Simulation summary

1. substitutional potassium on an molybdenum site in a-MoN, mean of the per-site values: DFT-r2SCAN (remark: not checked against measurements; a learned potential made the glass; other atoms move most in some hops; some hops don't start from their lowest state; only 1 site gave a value; sites were chosen for an easy hop of the host's atom) vacancy-mediated migration barrier into an adjacent Mo vacancy 0.48 eV
2. substitutional palladium on an molybdenum site in a-MoN, mean of the per-site values: DFT-r2SCAN (remark: not checked against measurements; a learned potential made the glass; sites were chosen for an easy hop of the host's atom) vacancy-mediated migration barrier into an adjacent Mo vacancy 0.32 eV
3. substitutional beryllium on an molybdenum site in a-MoN, mean of the per-site values: DFT-r2SCAN (remark: not checked against measurements; a learned potential made the glass; other atoms move most in some hops; sites were chosen for an easy hop of the host's atom) vacancy-mediated migration barrier into an adjacent Mo vacancy 0.72 eV
4. Sn on Mo's site in amorphous Mo2C, mean over sites: RPBE on r2SCAN geometries (remark: not checked against measurements; a learned potential made the glass; only 2 sites gave a value; sites were chosen for an easy hop of the host's atom) vacancy-mediated migration barrier into an adjacent Mo vacancy 0.51 eV
5. substitutional silver on an molybdenum site in a-Mo2C, mean of the per-site values: DFT-r2SCAN (remark: not checked against measurements; a learned potential made the glass; only 2 sites gave a value; sites were chosen for an easy hop of the host's atom) vacancy-mediated migration barrier into an adjacent Mo vacancy 0.18 eV, ΔE_a vs Mo self-diffusion, vacancy hop (barrier difference − binding) -1.03 eV